Simulation summary

formula, symmetry, case, functional, result, experiment
AuCuK2Te2, "C2/m, #12", -, r2SCAN, median ħω of optical transitions 4.223 eV, -
Ga2Hf2Nb, "P4/mbm, #127", in the Ta2NbGa2 lattice, r2SCAN, elastic constant C33 287.8 GPa; elastic constant C44 148.9 GPa; Poisson's ratio from the Hill-averaged bulk and shear moduli 0.267; longitudinal sound velocity v_l (polycrystalline) 5.579 km s⁻¹; shear sound speed (polycrystalline) 3.145 km s⁻¹; θ_D^el 408.9 K, -
Sr4N2HCl, R-3m, -, r2SCAN, volume 21 Å3/atom, -
L12 Al3Y, "Pm-3m, #221", -, r2SCAN, mass density 3.700 g/cc; mean NN distance 2.998 Å; a-axis lattice constant 4.240 Å; mean distance d_avg of the 12 nearest atoms from the Al site 2.998 Å, "Al3Y (hexagonal, high-temperature): density = 3.6 g/cm³"